Simulation summary

compound & symmetry & system & method & remark & result & measured \\
\hline
ordered AlTa$_{0.75}$Nb$_{0.25}$O$_4$ & Immm, No. 71 & - & r2SCAN & - & volume per atom 10 Å³/atom & - \\
CdSnTe$_3$ & R3m, No. 160 & - & PBE & - & E$_{form}$ -0.2 eV atom⁻¹ & - \\
TiSn2Se6 & P-3m1 & As substituting for Se (site 3 of 3), 1 in 24 & PBE+D3(BJ) & doubtful: the moment doesn't fit the electron count, so bands are partly filled on this k-mesh & total magnetization of the cell 0.787 Bohr magnetons; largest local magnetic moment (spin contribution) 0.145 Bohr magnetons & - \\
ordered Zr$_{0.5}$Ti$_{0.5}$N & R$\bar{3}$m, No. 166 & hafnium-for-zirconium substitution (Hf$_{\mathrm{Zr}}$), 1 out of 7 & RPBE & - & average DOS within approximately ±0.4 eV of the Fermi level 0.386 states/eV per atom & - \\
CsCuO$_2$ & Cmcm, No. 63 & zinc-for-copper substitution (Zn$_{\mathrm{Cu}}$), 25% Zn-doped & LDA+U & - & total magnetization of the cell 1 Bohr magnetons; largest local magnetic moment (spin contribution) 0.145 Bohr magnetons & - \\
Mg$_2$Co & P6$_2$22, No. 180 & - & r2SCAN & doubtful: it includes the strain energy of another functional's geometry & E$_{form}$ 0.1 eV atom⁻¹ & - \\
SnSi2O6 & C2 & neutral Si-on-Sn antisite, 36-atom cell, from the pure elements & PBEsol+D3(BJ) & doubtful: it includes the strain energy of another functional's geometry & E$_f$ -4.1 eV & - \\
Ge3Si3N8 & R3 & In substituting for Si, 1 in 6 & PBE+D3(BJ) & doubtful: it includes the strain energy of another functional's geometry & energy of substitution 4.2 eV & - \\
YLuCl$_6$ & C2, No. 5 & - & PBE+D3(BJ) & - & theoretical direct band gap 4.712 eV & - \\
AlCu & R-3m & (11-20) surface, 9.6 Å film & r2SCAN & - & average DOS within approximately ±0.2 eV of the Fermi level 0.348 states/eV per atom & - \\
RbO$_3$I & R3m, No. 160 & - & PBEsol & - & highest Γ-point phonon frequency of the simulation cell 759.1 1/cm & - \\
Hf2SSe3 & P3m1 & I substituting for S, 1 in 4 & SevenNet-l3i5+D3(BJ) (machine-learned potential) & - & energy of substitution 0.6 eV & - \\
C54 TiSi$_2$ & - & - & r2SCAN & - & average DOS within approximately ±0.4 eV of the Fermi level 0.339 states/eV per atom & - \\
WMoGe2Si2 & C2/m & (100) surface, 4.0 Å film & PBEsol & - & E$_{surf}$ 2.0 J/m^2 & - \\
TiNbAl$_6$ & P4/mmm, No. 123 & tin-for-aluminum substitution (Sn$_{\mathrm{Al}}$) (next to 8 Al and 4 Nb), 1 out of 24 & r2SCAN & - & energy of substitution 1.2 eV & - \\
potarite (PdHg) & P4/mmm, No. 123 & (110)-oriented surface, 10.6 Å thin film & PET-OMAD-S (machine-learned potential) & - & E$_{surf}$ 1.0 J/m^2 & - \\
Co2FeSi & Fm-3m & neutral Co vacancy, 32-atom cell & PBE & - & total magnetization of the cell 41.45 Bohr magnetons; largest local magnetic moment (spin contribution) 2.802 Bohr magnetons & - \\
ordered WS$_{1.25}$Se$_{0.75}$ & P3m1, No. 156 & vanadium-for-tungsten substitution (site 2 of 4), 1 out of 12 & PBE+D3(BJ) & doubtful & total magnetization of the cell 0.161 Bohr magnetons; largest local magnetic moment (spin contribution) 0.053 Bohr magnetons & - \\
Ti2PtZn & P4mm & (110) surface, 6.8 Å film & PBE & - & average DOS within approximately ±0.2 eV of the Fermi level 1.108 states/eV per atom & - \\
cubic ZrN & - & (001)-oriented surface, 4.6 Å thin film & PBE & - & average DOS within approximately ±0.2 eV of the Fermi level 0.492 states/eV per atom & - \\
ScCu$_3$In$_2$O$_6$ & C2/m, No. 12 & (010)-oriented surface, 14.8 Å thin film & PBEsol & - & E$_{surf}$ 1.0 J/m^2 & - \\
TaN & P$\bar{6}$2m, No. 189 & (10$\bar{1}$0)-oriented surface, 12.0 Å thin film & PBEsol & - & E$_{vac}$ − E$_F$ 4.4 eV & TaN (phase not stated): work function 4.3 eV (film, approximate, gate metal) \\
ordered MgS$_{0.5}$Se$_{0.5}$ & P3m1, No. 156 & (11$\bar{2}$0)-oriented surface, 6.2 Å thin film & HSE06 & - & theoretical energy band gap 3.8 eV & - \\
AgCuCl2 & P3m1 & - & HSE06 & - & theoretical energy band gap 2.1 eV & - \\